- VPd6Tl [Fm-3m]: DFT-r2SCAN net magnetization 0.2 Bohr magnetons per atom
- GeW2S6 [Pm, #6]: r2SCAN+rVV10 net magnetization 0.0 Bohr magnetons per atom
- Si6B7P7H36 [R3m, #160]: DFT-r2SCAN net magnetization 0.0 Bohr magnetons per atom
- Na4Cu5O10 [C2/m]: DFT-r2SCAN net magnetization 0.1 Bohr magnetons per atom
- calomel (mercurous chloride): DFT-r2SCAN net magnetization 0.0 Bohr magnetons per atom
- AgMnF6 [P-1]: r2SCAN+U net magnetization 0.2 Bohr magnetons per atom
- TaPt [Pmma, #51]: DFT-r2SCAN (remark: the magnetic order is undecided) net magnetization 0.0 Bohr magnetons per atom
- Zn3GaN3 [Cmc21, #36]: DFT-r2SCAN net magnetization 0.0 Bohr magnetons per atom
- Mn3FeIrPd3 [P4mm, #99]: DFT-r2SCAN (remark: the magnetic order is undecided) net magnetization 1.0 Bohr magnetons per atom
- Cd3SnP2S2 [P-4, #81]: r2SCAN+rVV10 net magnetization 0.0 Bohr magnetons per atom
- SiNBr [Pca21]: rev-vdW-DF2 net magnetization 0.0 Bohr magnetons per atom
- NiP2Se7 [P-3m1, #164]: r2SCAN+rVV10 net magnetization 0.0 Bohr magnetons per atom